## Cd3HgTe4 (P-43m)
B3LYP results
calculated minimum direct energy gap: 1.375 eV
observed: Cd0.75Hg0.25Te (alloy, F-43m): optical gap = 1.03 eV (film, electrodeposited, annealed at 300 C, optical absorption)

## omega-titanium
MACE-MPA-0 (machine-learned potential) results
remark: without LO-TO splitting
top zone-centre optical mode: 180 1/cm

## CuSr2 (I4/mmm, No. 139)
PBEsol results
compression modulus: 21 GPa

## In2Pt2Ba (I4/mmm, No. 139)
r2SCAN+SOC results
enthalpy of formation: -0.76 eV per atom

## BiCa4S2I (I4/mmm, No. 139)
PBEsol results
C13: 14.61 GPa
C33: 90.53 GPa
C44: 19.33 GPa
Poisson's ratio (Hill): 0.236
polycrystalline longitudinal elastic wave velocity v_l: 4.338 km/s
transverse elastic wave velocity in the polycrystal: 2.551 km/s

## PbSrSO6 (P312, No. 149)
SevenNet-l3i5+D3(BJ) (machine-learned potential) results
C44: 39.73 GPa
Poisson's ratio (Hill): 0.314
polycrystalline longitudinal elastic wave velocity v_l: 5.060 km/s
transverse elastic wave velocity in the polycrystal: 2.637 km/s
Debye temperature Θ_D from the average sound velocity: 368.6 K

## B2Al2PSb2As (C2)
PET-OMAD-S (machine-learned potential) results
G_Hill: 47.55 GPa
VRH-averaged elastic modulus E: 119.8 GPa
Poisson's ratio (Hill): 0.260
theoretical Vickers hardness (H_v, empirical model): 7.181 GPa
polycrystalline longitudinal elastic wave velocity v_l: 5.712 km/s
transverse elastic wave velocity in the polycrystal: 3.252 km/s

## AgLaTe2 (R-3m)
r2SCAN results
volume per atom: 31.7 Å3/atom

## Ru6MoTi (P4/mmm, No. 123)
PBEsol+SOC results
near-Fermi-level density of states (DOS, window half-width ≈ 0.2 eV): 1.163 states/eV per atom

## AgSrO2 (P4/mmm, No. 123), +1.6% uniaxial strain along [001]
SevenNet-l3i5 (machine-learned potential) results
lowest zone-center optical phonon frequency (negative if imaginary): 84.85 1/cm

## barium thioaluminate (Ama2, No. 40)
r2SCAN results
mass per unit volume: 2.872 g/cc
mean NN distance: 2.376 Å
unit cell dimension a: 10.52 Å
unit cell dimension b: 11.14 Å
c: 6.305 Å
⟨d⟩ from the S site to its 2 NNs: 2.250 Å

## RuYNaH6 (F-43m, No. 216)
revTPSS results
volume per atom: 9.4 Å3/atom

## TaTiPd2Cu2Al2 (P-4m2)
PBEsol results
near-Fermi-level density of states (DOS, window half-width ≈ 0.2 eV): 0.294 states/eV per atom

## AlZr4Ge (I422, No. 97)
LDA results
near-Fermi-level density of states (DOS, window half-width ≈ 0.2 eV): 0.778 states/eV per atom

## LaYO3 (P-3m1), at 5 GPa
PBEsol results
lowest zone-center optical phonon frequency (negative if imaginary): 80.98 1/cm
directionally averaged lattice thermal conductivity κ_L at 300 K: 5.264 W/m-K
lattice thermal conductivity perpendicular to the c axis at 300 K: 5.181 W/m-K
lattice contribution to the c-axis thermal conductivity at 300 K: 5.429 W/m-K
average κ_L at 300 K (isotopically pure): 5.265 W/m-K

## AlNiCo2 (P4/mmm, No. 123), -3% uniaxial strain along [110]
PBEsol+DMFT results
largest long-lived d-shell local moment in the paramagnetic state: 0.805 Bohr magnetons
maximum equal-time d-shell moment: 1.572 Bohr magnetons
mass enhancement factor: 2.227

## γ-CuTi, -1.2% biaxial strain in the (100) plane
PET-OMAD-S (machine-learned potential) results
lowest zone-center optical phonon frequency (negative if imaginary): 175.2 1/cm

## Cu2In2STe3 (C2)
HSE06 results
calculated electronic band gap: 0.96 eV

## Cd3Ni2 (P-3m1, No. 164)
PBEsol results
lowest zone-center optical phonon frequency (negative if imaginary): 92.39 1/cm

## HgCaSe2 (R-3m, No. 166)
r2SCAN results
electron band mass: 0.12 m0

## AlGa5P2As4 (R3, No. 146)
SevenNet-0 (machine-learned potential) results
compression modulus: 67 GPa

## Ba4Pb2BiAsSb2 (Pm), on the lattice of Ba4Hg2BiAsSb2
PBEsol results
calculated electronic band gap: 0.00 eV

## CaAu2SiTe4 (I-42m, No. 121)
PET-OMat-S (machine-learned potential) results
volume per atom: 33.1 Å3/atom

## Co5NbTi4 (P4/mmm, No. 123), at 4.5 GPa
r2SCAN results
near-Fermi-level density of states (DOS, window half-width ≈ 0.2 eV): 0.582 states/eV per atom
spin polarisation in the vicinity of the Fermi level: 63.15 %
maximum spin magnetic moment on a single atom: 1.527 Bohr magnetons